Compound; Space group; Theory; Remark; Energy of mixing ΔE_mix (reference states: SnGeO₄ and SiGeO₄, both in space group Cmmm) [meV atom⁻¹]
orthorhombic Ge2 O8 Si1 Sn1; Immm; HSE06+D3(BJ)-ATM; doubtful: it includes the strain energy of another functional's geometry; 40.38